{"formula": "amorphous SiO2 with 4.1 OH/nm²", "case": "MoCl5 adsorbed on a full inhibitor layer of HCOOH (bound by HCOOH + OH* → CHO2* + H2O; 4.1 per nm²), 1.45 nm² slab cell, gas phase at 10 Pa", "xc": "transition-state theory on optB88-vdW//r²SCAN+rVV10", "remark": "not checked against measurements; one patch of a glass that a learned potential made; the slab has a lower form; with estimated vibrations", "log10 θ_eq of the intact molecule at 400 °C, neglecting reactions": -6.2}